{"compound": "orthorhombic Ta₅B₃N", "space_group": "Cmcm", "method": "r2SCAN", "E_compound − E_competing phases [meV atom⁻¹]": 92, "crystal binding energy relative to isolated atoms [eV atom⁻¹]": 7.86, "total density of states (TDOS) at E_F [per eV per atom]": 0.21}
{"compound": "tetragonal Al₂Ag₃Te₄I", "space_group": "I4̄m2", "method": "r²SCANh", "E_compound − E_competing phases [meV atom⁻¹]": 31}
{"compound": "rhombohedral PtGeI₆", "space_group": "R3̄", "method": "rev-vdW-DF2", "E_compound − E_competing phases [meV atom⁻¹]": 33}
{"compound": "hexagonal ReCuN₂", "space_group": "P6₃/mmc", "method": "r2SCAN", "E_compound − E_competing phases [meV atom⁻¹]": -128}
{"compound": "orthorhombic FeBa₂O₄", "space_group": "Cmce", "method": "r²SCAN+U", "E_compound − E_competing phases [meV atom⁻¹]": -39}
{"compound": "hexagonal NaRbSe", "space_group": "P6₃/mmc", "method": "r²SCAN+rVV10", "E_compound − E_competing phases [meV atom⁻¹]": 57}
{"compound": "Ni9O10", "space_group": "C2/m", "method": "r²SCAN+U", "E_compound − E_competing phases [meV atom⁻¹]": 38}
{"compound": "orthorhombic ZnNaN", "space_group": "Cmme", "method": "r2SCAN", "E_compound − E_competing phases [meV atom⁻¹]": 38}
{"compound": "rhombohedral V₂Mg₃O₅", "space_group": "R3m", "method": "r²SCAN+U", "E_compound − E_competing phases [meV atom⁻¹]": 33}
{"compound": "monoclinic Cd₃AsAt₃", "space_group": "Pm", "method": "r²SCAN+rVV10", "E_compound − E_competing phases [meV atom⁻¹]": 7}
{"compound": "monoclinic SnLa₃Se₃", "space_group": "C2", "method": "r²SCAN+rVV10", "E_compound − E_competing phases [meV atom⁻¹]": 19}
{"compound": "triclinic Ga₁₁Hg₇Ge₇P₂₅", "space_group": "P1", "method": "r2SCAN", "E_compound − E_competing phases [meV atom⁻¹]": 17, "crystal binding energy relative to isolated atoms [eV atom⁻¹]": 3.15}
{"compound": "triclinic Ti₂Lu₅NaO₁₂", "space_group": "P1̄", "method": "r²SCANh", "E_compound − E_competing phases [meV atom⁻¹]": 50}
{"compound": "tetragonal NiMn₂Li₃P₃", "space_group": "P4/nmm", "method": "r2SCAN", "E_compound − E_competing phases [meV atom⁻¹]": 58, "total density of states (TDOS) at E_F [per eV per atom]": 0.16}